At the transition-state theory on ωB97M(2)//PBE0-D3(BJ) level, the gas-phase reaction Be(OiPr)2 → BeH(OiPr) + Me2CO (remark: not checked against measurements; the saddle lies below the separated products) shows a log10 of the high-pressure-limit unimolecular rate constant k∞ in s⁻¹ at 200 °C of -4.9, a log10 of the high-pressure-limit unimolecular rate constant k∞ in s⁻¹ at 300 °C of -1.7 and a log10 of the high-pressure-limit unimolecular rate constant k∞ in s⁻¹ at 400 °C of 0.5.

According to PBE0-D3(BJ) on r2SCAN+rVV10 geometries, one Ar atom in a-SiCN:H (21 at.% H, Si46N32C26H28) (lowest-energy site in one cell, centered 2.08 Å from the nearest atom of the pristine glass, shortest contact Ar–H 2.59 Å) (remark: not checked against measurements; the glass is a bond-switching model; bonds of the glass change) has a solution energy (relative to the free gas, negative if bound) of -0.12 eV.

At the RPBE//rev-vdW-DF2 level, the elementary step SiClF* → SiF* + Cl* at the Ni/Si-terminated (111) surface of NiSi (remark: not checked against measurements) shows a reaction energy for separately adsorbed reactants and products of -0.69 eV.

According to RPBE//rev-vdW-DF2, WO(C2H5)Cl3(a) → WO(C2H4)Cl3(a) + H(a) on the W(110) facet (remark: this method puts whole depositions too far uphill; a bond is so stretched that an adsorbate may be little more than its pieces) has a reaction energy for separately adsorbed reactants and products of -0.44 eV.

At the harmonic transition-state theory on rev-vdW-DF2 level, the surface reaction AlH(N(CH3)3)(ads) → AlH(ads) + N(CH3)3(ads) on Al3Ti(110) with Al termination (remark: this method missed its lab check on barriers) shows a log10 of the rate constant of the forward reaction in s⁻¹ at 200 °C of 8.1, a log10 of the rate constant of the forward reaction in s⁻¹ at 300 °C of 9.1, a log10 of the rate constant of the forward reaction in s⁻¹ at 400 °C of 9.8 and a log10(k_rev/s⁻¹) at 300 °C, per site at unit coverages of 8.0.

According to r2SCAN+rVV10, a Cl atom (bonded to Zr, and to 2 Ru of the surface) of intact adsorbed ZrCl4 on O(2×2)/Ru(0001) surface with hcp-site O at 1/4 ML coverage (surface concentration Γ = 0.99 nm⁻²) has a r(Cl-Zr) of 2.52 Å, a minimum adsorbate–substrate bond length d(Cl–Ru) of 2.69 Å, a d_max(Cl–Ru_surf) of 2.70 Å and a height relative to the topmost heavy atom of the surface before adsorption of 1.2 Å.

According to PBEsol, Σ3 [1-10] asymmetric tilt grain boundary with (771)/(113) boundary planes in fcc Rh (remark: the same calculation in r2SCAN missed its lab check) has a grain-boundary energy, γGB of 0.884 J m-2.

According to r2SCAN+rVV10, Gd-doped wurtzite AlN with Gd on 33.3% of cation sites ((0001) film, biaxial strain ε = -1%, one quasi-random cation arrangement in an Al32Gd16N48 cell) (remark: this method missed its lab check) has an electromechanical coupling factor kt² of 7.9 %.

At the r2SCAN level, a Zn atom (bonded to 5 O; to 4 O without the defect; 2.36 Å from the defect) at interstitial H (charge -1; as a hydroxyl; nearest metals Zn at 2.3 Å, Zn at 2.4 Å, Zn at 2.8 Å, Zn at 2.8 Å and In at 2.8 Å) in amorphous 5:1:6 indium-gallium-zinc oxide (remark: such values missed their lab check; a learned potential made the glass; it may ionize in a larger cell; metals trap two of the electrons, and in HSE06 such forms are almost never as stable as charge +1; includes a lasting rearrangement of the glass) shows a C_Q (e²qQ/h) of ⁶⁷Zn of -10.0 MHz and an EFG asymmetry parameter η of 0.82.

According to transition-state theory on HSE06-D3(BJ)//r2SCAN+rVV10, the reaction hexyne → C6H10* (in which its C bonds to the surface's O; hexyne = 3-hexyne) on hydroxylated monoclinic ZrO2(-111), with 4.5 bridging OH per nm² (1.33 nm² cell, gas at 10 Pa) (remark: r2SCAN+rVV10 missed its lab check on sticking probabilities; the product can fall back, so it assumes a further step that takes 1 s; with estimated vibrations) has a log10 of the net rate per site in s⁻¹ at 150 °C, ignoring competing reactions of -6.9, a log10 of the net rate per site in s⁻¹ at 250 °C, ignoring competing reactions of -8.3, a log10 of the net rate per site in s⁻¹ at 350 °C, ignoring competing reactions of -9.4 and a log10 of the net rate per site in s⁻¹ at 450 °C, ignoring competing reactions of -10.1.

According to r2SCAN+rVV10, an inhibitor layer of pyrrole (bound by pyrrole + OH* → C4H4N* + H2O) on non-crystalline Al2O3 with 7.2 surface OH groups per square nanometer (surface cell area 1.11 nm²) (remark: this method missed its lab check on layers' densities and losses; one patch of a glass that a learned potential made; sensitive to the site; the slab has a lower form; this layer may not form) has a reaction energy per molecule for raising the grafting density from 0 to 0.9 nm⁻² of 0.09 eV, a reaction energy per molecule for raising the grafting density from 0.9 to 1.8 nm⁻² of 0.17 eV, a reaction energy per molecule for raising the grafting density from 1.8 to 2.7 nm⁻² of 0.27 eV and a reaction energy per molecule for raising the grafting density from 2.7 to 3.6 nm⁻² of 0.91 eV.

According to PBE0-D3(BJ)//ωB97X-D3(BJ), the gas-phase dissociation BMe2(NH3) → BMe(NH3) + CH3 (remark: not checked against measurements) has a BDE(0 K) of 3.86 eV.